First-principles data

F-43m phase of InP with Cd-for-In substitution at 6.25% of the In positions (doping level 1.2×10²¹ cm⁻³), regular array of uncharged dopant atoms, r2SCAN+rVV10-optimized cell of the undoped host, spin-orbit effects omitted | DFT (r2SCAN) (remark: not checked against measurements) | free-hole-to-acceptor ratio p/N_A 1
isolated neutral Li–Cs atom pair, lowest state found, referenced to the free atoms | scalar-relativistic r2SCAN (remark: not checked against measurements) | interatomic potential energy U(r) at r = 2.4 Å 0.883 eV | interatomic potential energy U(r) at r = 2.6 Å 0.419 eV | interatomic potential energy U(r) at r = 2.8 Å 0.066 eV | interatomic potential energy U(r) at r = 3 Å -0.191 eV
fluorinated (0001)-oriented alpha-phase Al₂O₃, fluorine areal density 15.3×10¹⁴ cm⁻², ligand transfer F* + CCl4 → Cl* + CFCl3, which hands Cl to a top Al atom (originally bonded to 3 O and 3 F), 1.37 nm^2 surface supercell | ωB97M-V//r2SCAN+rVV10 (remark: not checked against measurements) | ΔE_r between separated reactants and separated products, surface in its lowest-lying structure found 0.85 eV
non-crystalline InGaZnO₄ formed by cooling at 270 kelvin per picosecond, In atom (bonded to 5 O; 3.75 Å from the defect) at an O vacancy holding one H (charge +1; as H on metal; the missing O was bonded to 1 In and 3 Zn; nearest metals Zn at 1.9 Å, Zn at 2.3 Å, In at 2.6 Å, Zn at 2.9 Å and Ga at 3.2 Å) | DFT (r2SCAN) (remark: such values missed their lab check, which had only other elements; a learned potential made the glass; includes a lasting rearrangement of the glass) | nuclear quadrupole interaction constant C_Q(¹¹⁵In) -193 MHz | quadrupolar asymmetry 0.66
hafnon (hafnium silicate), Alᵢ center | G0W0 from r2SCAN + r2SCAN relaxation energies (remark: a lower state may be missing; the guest may have taken a host atom's site; the host's gap may be too narrow; the carriers probably lie mostly on the host's atoms; not converged with the cell's size; not checked against measurements) | trap level E_t − E_v (-/+) 6.16 eV
isolated neutral Br–Xe atom pair, lowest state found, referenced to the free atoms | scalar-relativistic Hartree-Fock (remark: not checked against measurements) | interatomic potential energy U(r) at r = 0.7 Å 955.9 eV | interatomic potential energy U(r) at r = 0.8 Å 585.1 eV | interatomic potential energy U(r) at r = 0.9 Å 370.8 eV | interatomic potential energy U(r) at r = 1 Å 245.9 eV | interatomic potential energy U(r) at r = 1.1 Å 168.7 eV | interatomic potential energy U(r) at r = 1.2 Å 117.7 eV
gas-phase dissociative ionization e⁻ + SnMe(NH2)3 → Sn(NH2)3⁺ + CH3 + 2 e⁻ | PBE0-D3(BJ)//ωB97X-D3(BJ) (remark: not checked against measurements; a structure keeps a stray imaginary mode) | thermochemical onset at 0 K 9.28 eV
2-atom Cu cluster on bare hexagonal La2O3(0001), unreacted with the surface | rev-vdW-DF2 (remark: the same calculation in r2SCAN+rVV10 missed its lab check) | energy of the heaped or upright form less the flat-lying form 0.12 eV
otherwise H-covered Si(110), band of the Si-H stretch of SiH2 bonded to two Si (2 modes per cell) at the reacting site after the step Si2H6(g) → Si2H5* + H* (at two bonded surface atoms (bare Si and bare Si)), 1.3 nm² cell | rev-vdW-DF2 (remark: the product may have lower forms) | average length of the stretching bonds 1.505 Å
cyclo[C(CHC)CHCHCHCH]_ad + O_ad → cyclo[C(CC)CHCHCHCH]_ad + OH_ad on the (110) surface of Mo | optB88-vdW//rev-vdW-DF2 (remark: not checked against measurements) | ΔE_r (each adsorbed species calculated separately) 0.97 eV
Si(001)-2x1:Cl, reaction SiH4(g) + Cl* → SiH3* + HCl(g) (exchange with a surface group; the two bonds swap partners) at a surface Ge atom next to Ge, periodic surface cell, 2.36 nm² | r2SCAN+rVV10 (remark: not checked against measurements) | precursor-state adsorption energy before reaction (negative = bound) -0.13 eV
baddeleyite-type hafnium oxide, (N_O–N_O) defect complex, charge +4, at a 3-fold site of O, C1 symmetry, local vibrational mode: the only one, mainly a stretch of N-N | DFT (r2SCAN) | mode kinetic energy fraction on one of the two defect N atoms 0.50 | proportion of the vibrational mode's kinetic energy carried by the other atom of the defect's N pair 0.50